Simulation summary

## Ba3PN [Pmc2_1]
r2SCAN+rVV10 results
Ba 5p orbital occupancy per atom: 6.0
centroid of the occupied Ba 5p PDOS (E_VBM = 0): -12.99 eV
P 3p orbital occupancy per atom: 4.8
centroid of the occupied P 3p PDOS (E_VBM = 0): -1.13 eV
N 2p orbital occupancy per atom: 4.7
centroid of the occupied N 2p PDOS (E_VBM = 0): -0.82 eV

## Mg2GeSiN4 [Pmn21]
r²SCAN results
C44: 109 GPa
C55: 81.1 GPa
C66: 52.2 GPa

## RaTeO3 [P21/m]
r2SCAN shifted to the HSE06 gap results
photon energy at which the direct absorption coefficient reaches 1 μm⁻¹: 4.18 eV
calculated onset energy in excess of the band gap E_g: 0.11 eV
photon energy at which the direct absorption coefficient reaches 10 μm⁻¹: 4.87 eV
coefficient of direct absorption for 589 nm light: 0.00 per μm
ideal solar cell efficiency for a 0.5 μm thick absorber with direct absorption only: 0.0 %

## PaHBrCl [R3m]
HSE06 results
calculated minimum direct energy gap: 0.18 eV

## intermetallic NiRhCuSn [F-43m]
r²SCAN results
bare Drude plasma energy: 5.68 eV
lowest bulk plasmon energy: 13.67 eV
−ε′/ε″ (633 nm): 0.08
solar absorptance of an opaque sample: 41 %
luminous transmittance T_lum for a 10 nm thin film: 32 %
mean interband ε″ (800–2500 nm): 21

## BaPtRhO6 (barium platinum rhodium oxide) [P312]
r²SCAN results
EFG V_zz (O): -7.28 ×10²¹ V/m²
O quadrupolar asymmetry parameter η_Q: 0.98
O quadrupolar coupling constant C_Q (absolute value): 4.51 MHz
highest ν_NQR(O): 1.20 MHz

## SrRbBrCl2 [P4/mbm]
r2SCAN+rVV10 results
in-plane electron effective mass m*_ab: 0.41 mₑ
electron effective mass along c: 0.43 mₑ

## intermetallic TiCoIrAl [F-43m]
r²SCAN results
Al 3p orbital occupancy per atom: 2.5
occupied Al 3p band center relative to the Fermi level: -3.95 eV